First-principles data

* Zn3Be2Te5 [R3m]: r2SCAN enthalpy of formation -0.50 eV per atom
* C32H26P2O4 [P-1]: LDA calculated bandgap 1.13 eV
* PbNi7 [Fm-3m]: PBEsol enthalpy of formation 0.15 eV per atom
* NiCoRuSi6 [Imm2], under 3 GPa pressure: r²SCAN+rVV10 D(E) averaged from about 0.2 eV below to about 0.2 eV above EF 0.304 states/eV per atom
* NiRhCo4 [P-6m2]: HSE06 D(E) averaged from about 0.2 eV below to about 0.2 eV above EF 0.247 states/eV per atom, degree of spin polarisation around EF 7.69 %, highest spin magnetic moment among all atomic sites 2.260 μ_B
* ordered PbSi0.25Ge0.75 [R3m]: MS1 enthalpy of formation 0.33 eV per atom
* HfSiO4 [I41/amd], +1.5% uniaxial strain along [110], other dimensions held: r2SCAN (remark: doubtful) effective mass of electrons 2.57 m0
* Mn2W [Fd-3m]: LDA D(E) averaged from about 0.2 eV below to about 0.2 eV above EF 1.200 states/eV per atom